With DFT-r2SCAN, we obtain for MgNiIr2B in P4/mmm a site moments (Ni) of 0.59 μB and a site moments (Ir) of 0.18 μB.
With r2SCAN+rVV10, we obtain for C16H18CuN4O12 in P-1 a bulk modulus of 27 GPa.
Calculations on Eu6In2NH in Fm-3m with r2SCAN+rVV10 yield a field gradient Vzz (H) of -0.06 ×10²¹ V/m², a field gradient's asymmetry (H) of 0.00, a quadrupole coupling size (H) of 0.0038 MHz and a highest NQR line (H) of 0.0029 MHz.
Calculations on Na2AgNbSe4 in I-42m with DFT-r2SCAN yield an electron mass (in the ab plane) of 1.9 m_e and an electron mass (along c) of 1.2 m_e.
With r2SCAN+rVV10, we obtain for Ag2HgGeTe3S in Cm an elastic constant (C44) of 17.6 GPa, an elastic constant (C55) of 21.4 GPa, an elastic constant (C66) of 8.6 GPa, an elastic constant (C15) of -3.1 GPa, an elastic constant (C25) of -0.4 GPa and an elastic constant (C35) of -2.4 GPa.
With DFT-r2SCAN, we obtain for La3Cu2In9 in Immm a volume of 25 Å³ per atom.
Calculations on Pd2SnSi in P2_1/m with DFT-r2SCAN yield an elastic constant (C44) of 37.9 GPa, an elastic constant (C55) of 84.6 GPa, an elastic constant (C66) of 75.4 GPa, an elastic constant (C15) of 13.4 GPa, an elastic constant (C25) of 1.4 GPa and an elastic constant (C35) of -18.6 GPa.
Calculations on Cu7Ag in C2/m with DFT-r2SCAN yield an interband ε2 (0.5 eV) of 9.1, an interband ε2 (0.75 eV) of 2.3, an interband ε2 (1 eV) of 0.90, an interband ε2 (1.25 eV) of 0.44, an interband ε2 (1.5 eV) of 0.32 and an interband ε2 (2 eV) of 6.9.
With DFT-r2SCAN, we obtain for Sr3Ni2Ge4 in C2/m a colour CIELAB (L*) of 71, a colour CIELAB (a*) of 5, a colour CIELAB (b*) of 6 and a colour CIELAB (C*) of 7.
With DFT-r2SCAN, we obtain for ThCr2Si2-type PrCo2Si2 a reflectance (450 nm) of 38 %, a reflectance (550 nm) of 41 %, a reflectance (633 nm) of 42 % and a reflectance (650 nm) of 42 %.
With DFT-r2SCAN, we obtain for MgNiAs in P4/nmm an interband ε2 (3 eV) of 9.6 and an interband ε2 (5 eV) of 7.5.
Calculations on CsZn2PuBr8 in R-3 with r2SCAN+rVV10 yield a distance to the next valence band of its spin of 0.18 eV and a distance to the valence top of the other spin of 0.71 eV.
Calculations on CaYAu3 in Cmcm with DFT-r2SCAN yield a states at the Fermi level per eV per atom of its element (Ca 3d) of 0.54, a states at the Fermi level per eV per atom of its element (Y 4d) of 1.16 and a states at the Fermi level per eV per atom of its element (Au 5d) of 0.056.
With r2SCAN+rVV10, we obtain for Rb2Li2P2Se6 in C2/m a computed least direct gap of 1.68 eV.
With r2SCAN+rVV10, we obtain for C15H10Br2N2O2 in P-1 an energy above hull of 321 meV/atom, a cohesive energy of 5.15 eV/atom and a density of 1.96 g/cm³.
Calculations on Eu2VO4 in C2/m with r2SCAN+U yield a unscreened plasma energy of free electrons of 1.30 eV, a least unscreened plasma energy over polarisations of 0.57 eV, a lowest plasmon of 1.64 eV, a width of clear window above plasmon of 1.52 eV, a sunlight absorbed by an opaque piece of 79 % and a daylight through a 10 nm film of 94 %.